HfTa₂W₈ in #12
functional: r²SCAN
density of states within about 0.4 eV of the Fermi level: 0.502 states/eV per atom

Ru4PtRh3Co6 in Pm
functional: PBEsol
density of states within about 0.4 eV of the Fermi level: 1.235 states/eV per atom
spin polarisation near the Fermi level: -24.07 %
largest spin moment on one atom: 1.822 μB

Mo₃InO₉ in #183
functional: r²SCAN
density of states within about 0.4 eV of the Fermi level: 0.203 states/eV per atom
spin polarisation near the Fermi level: 67.69 %
largest spin moment on one atom: 0.326 μB

CoRuNi₁₆ in #12, same cell size and shape as CoRuCu₁₆
functional: PBEsol
density of states within about 0.4 eV of the Fermi level: 1.487 states/eV per atom
spin polarisation near the Fermi level: -55.23 %
largest spin moment on one atom: 1.971 μB

CoAuPd₄Sn₆ in #164
functional: SG4
density of states within about 0.4 eV of the Fermi level: 0.494 states/eV per atom

Hf5Ge3 in P63/mcm, at 8 GPa
functional: r²SCAN
density of states within about 0.4 eV of the Fermi level: 0.429 states/eV per atom

Fe₂Ni₁₂GaSn in #139
functional: MS-B86bl
density of states within about 0.4 eV of the Fermi level: 0.584 states/eV per atom
spin polarisation near the Fermi level: -43.94 %
largest spin moment on one atom: 3.078 μB

NaCl-type LuBi
functional: HISS
density of states within about 0.4 eV of the Fermi level: 0.091 states/eV per atom

W₃VSe₈ in #187
functional: rev-vdW-DF2
density of states within about 0.4 eV of the Fermi level: 0.205 states/eV per atom
spin polarisation near the Fermi level: -11.48 %
largest spin moment on one atom: 0.828 μB

Pt₂NiAgCo₈ in #10, [010] axis strained uniaxially by -1%
functional: r²SCAN
density of states within about 0.4 eV of the Fermi level: 0.715 states/eV per atom
spin polarisation near the Fermi level: -63.33 %
largest spin moment on one atom: 2.118 μB
energy relative to the unstrained cell: 0.269 meV/atom
uniaxial stress, positive in tension: -0.663 GPa

Ti₃Ru₂Ir in #139
functional: PBEsol
density of states within about 0.4 eV of the Fermi level: 0.904 states/eV per atom

Ta₂TiWCo₈ in #115
functional: PBEsol
density of states within about 0.4 eV of the Fermi level: 1.461 states/eV per atom
spin polarisation near the Fermi level: -9.08 %
largest spin moment on one atom: 0.305 μB

Nb2Mn2FeAl in Cmcm
functional: MS0
density of states within about 0.4 eV of the Fermi level: 0.687 states/eV per atom
spin polarisation near the Fermi level: 24.86 %
largest spin moment on one atom: 1.840 μB

MnZn₂Al₆ in #190
functional: r²SCAN
density of states within about 0.4 eV of the Fermi level: 0.402 states/eV per atom
spin polarisation near the Fermi level: -1.87 %
largest spin moment on one atom: 3.094 μB

Ca₂Ag₈BiSb in #115
functional: HISS
density of states within about 0.4 eV of the Fermi level: 0.304 states/eV per atom

Y4GeBiSe2 in Cmmm
functional: GAM
density of states within about 0.4 eV of the Fermi level: 0.333 states/eV per atom

In₃B₅P₆As₂ in #160
functional: AM05
density of states within about 0.4 eV of the Fermi level: 0.209 states/eV per atom

IrCo₆Ni₅ in #65, uniaxially strained by +4.5% along [001], zero transverse strain
functional: r²SCAN
density of states within about 0.4 eV of the Fermi level: 0.881 states/eV per atom
spin polarisation near the Fermi level: -61.54 %
largest spin moment on one atom: 2.067 μB
energy relative to the unstrained cell: 21.36 meV/atom
uniaxial stress, positive in tension: 13.20 GPa

Cd₃SnPb₂As₃Sb₃ in #8
functional: PBEsol+SOC
density of states within about 0.4 eV of the Fermi level: 0.178 states/eV per atom

Sc3HfCo4 in Pmmm, spins alternating (010) planes
functional: PBEsol
remark: doubtful
density of states within about 0.4 eV of the Fermi level: 0.683 states/eV per atom
largest spin moment on one atom: 0.000 μB
spin polarisation near the Fermi level: 17.02 %

Sn₂SbTeSe₃ in #5
functional: vdW-DF-C09
density of states within about 0.4 eV of the Fermi level: 0.356 states/eV per atom

Co2NiIn3 in I4/mmm, I4/mmm order with 67% unlike pairs
functional: r²SCAN
density of states within about 0.4 eV of the Fermi level: 0.432 states/eV per atom
spin polarisation near the Fermi level: -23.60 %
largest spin moment on one atom: 1.233 μB

Magnéli phase V₉O₁₇, +1.5% (001) biaxial strain
functional: LDA
remark: doubtful: the cells may differ in a second way, such as a distortion that only some of them made, so their differences needn't come from the stated change
density of states within about 0.4 eV of the Fermi level: 0.593 states/eV per atom
largest spin moment on one atom: 1.323 μB

CuClI in #2, ordered P1̄ structure with 62% unlike-atom pairs
functional: LDA
density of states within about 0.4 eV of the Fermi level: 0.574 states/eV per atom

SrLaCu2Ge12 in I4/mmm, -1% biaxial strain in the (100) plane
functional: PBEsol
density of states within about 0.4 eV of the Fermi level: 0.442 states/eV per atom
energy relative to the unstrained cell: -1.004 meV/atom
mean in-plane stress, positive in tension: 0.529 GPa

Co₃RuAg₆Cu₆ in #6, [100] axis strained uniaxially by +0.5%
functional: HISS
density of states within about 0.4 eV of the Fermi level: 0.254 states/eV per atom
spin polarisation near the Fermi level: -16.20 %
largest spin moment on one atom: 2.175 μB

Co4SiGe in Pmn21
functional: AM05
density of states within about 0.4 eV of the Fermi level: 1.107 states/eV per atom
spin polarisation near the Fermi level: -12.48 %
largest spin moment on one atom: 0.437 μB

Zr₂Pt₂Se₅Te₃ in #156, -1.2% (0001) biaxial strain
functional: rev-vdW-DF2
density of states within about 0.4 eV of the Fermi level: 0.334 states/eV per atom
energy relative to the unstrained cell: 3.008 meV/atom
mean in-plane stress, positive in tension: -1.618 GPa

Co₂Ni₃Cu₂Al₇ in #38, -3% biaxial strain parallel to (010), zero out-of-plane strain
functional: r²SCAN
density of states within about 0.4 eV of the Fermi level: 0.339 states/eV per atom
energy relative to the unstrained cell: 30.95 meV/atom
mean in-plane stress, positive in tension: -14.98 GPa

Rh₆PdCu in #12, ordered C2/m structure with 50% unlike-atom pairs
functional: OFR2
remark: doubtful: the average over energy may be far from the value at the Fermi level itself, and can even change the other way
density of states within about 0.4 eV of the Fermi level: 1.363 states/eV per atom

Ta₅S₈ in #12, +1.6% (100) biaxial strain
functional: LDA
density of states within about 0.4 eV of the Fermi level: 0.395 states/eV per atom

CoRu₅Sn₆ in #12
functional: HISS
density of states within about 0.4 eV of the Fermi level: 0.245 states/eV per atom
spin polarisation near the Fermi level: -16.15 %
largest spin moment on one atom: 1.920 μB